At the DFT-r2SCAN level, MgFeW2N4 (P21/m) shows a worst-axis resistivity scaling figure of merit ρ_0 × λ of 700 ×10⁻¹⁶ Ω m² and a transport spin polarization of -58 %.